Simulation summary

Compound & Space group & Method & Remark & Formation energy [eV/atom] & measured \\
\hline
Co2PtSi6 & P-3m1 & r2SCAN & - & -0.42 & - \\
Ge2Sb2Te5 & Cm & PBE & - & -0.09 & Ge2Sb2Te5 (layered tetradymite-like, P-3m1): formation enthalpy = -96.16 kJ/mol (298 K, silver-saturated, extrapolated from 455-505 K, EMF of galvanic cells) \\
In4SSe3 & P3m1 & PET-MAD-S 1.6+D3(BJ) (machine-learned potential) & - & -0.69 & - \\
LaNbO6Pb2 & Pmm2 & PBE & - & -2.14 & - \\
CuNiSc2V2 & P4/mmm & vdW-DF-cx & doubtful: it includes the strain energy of another functional's geometry & 0.01 & - \\
LuPrSn6 & P4/mmm & SevenNet-0 (machine-learned potential) & - & -0.44 & - \\
cubic zirconia & - & optB88-vdW & doubtful: it includes the strain energy of another functional's geometry & -3.74 & ZrO2 (α, P21/c): formation enthalpy = -1094 kJ/mol, or -3.7799 eV/atom (298 K) \\
AgCuClBr & P3m1 & PBEsol & - & -0.38 & - \\